| Crystal | Symmetry | System | Method | Result |
|---|---|---|---|---|
| LaYO3 (lanthanum yttriate) | #187 | - | PBEsol | lowest ω_opt(Γ) (< 0 if imaginary) 97.26 1/cm; Tr(κL)/3 at 300 K 11.38 W m⁻¹ K⁻¹; κ_lat ⊥ c at 300 K 9.326 W m⁻¹ K⁻¹; c-axis lattice thermal conductivity at 300 K 15.50 W m⁻¹ K⁻¹; mean κ_lat of the monoisotopic crystal at T = 300 K 11.39 W m⁻¹ K⁻¹ |
| Y4Si3Ge | #8 | - | MACE-MPA-0 (machine-learned potential) | lowest ω_opt(Γ) (< 0 if imaginary) 105.1 1/cm |
| sodium bismuth zirconium oxide NaBiZr2O6 | #44 | - | PBEsol | lowest ω_opt(Γ) (< 0 if imaginary) -33.80 1/cm; orientationally averaged electronic relative permittivity εr,∞ 5.556; zero-frequency electronic refractive index (directional average) 2.357 |
| CuInBi intermetallic | #186 | - | PET-OMat-S (machine-learned potential) | lowest ω_opt(Γ) (< 0 if imaginary) 34.08 1/cm |
| CdPb4TeSe4 | #87 | - | PBEsol | lowest ω_opt(Γ) (< 0 if imaginary) 35.83 1/cm |
| Al3In3NP5 | #156 | - | r2SCAN | lowest ω_opt(Γ) (< 0 if imaginary) 39.73 1/cm |
| mercury zinc selenide HgZnSe2 | #156 | - | PET-OMAD-S (machine-learned potential) | lowest ω_opt(Γ) (< 0 if imaginary) 19.82 1/cm |
| hexagonal-diamond Ge | P63/mmc | +2% uniaxial strain along [1-100], other dimensions held | LDA | lowest ω_opt(Γ) (< 0 if imaginary) 48.54 1/cm |
| PbSnMg2S2Se2 | #8 | -1% uniaxial strain parallel to [001] | PBEsol | lowest ω_opt(Γ) (< 0 if imaginary) 54.92 1/cm |
| gallium indium sulfide Ga3InS6 | #146 | - | r2SCAN | lowest ω_opt(Γ) (< 0 if imaginary) 68.51 1/cm |
| AsSeBr | #11 | - | r2SCAN+D3(BJ)-ATM | lowest ω_opt(Γ) (< 0 if imaginary) 42.42 1/cm; orientationally averaged electronic relative permittivity εr,∞ 9.054; zero-frequency electronic refractive index (directional average) 3.009 |
| Ga7Sb5As2 | R3m | at 4 GPa | PBEsol | lowest ω_opt(Γ) (< 0 if imaginary) 26.57 1/cm |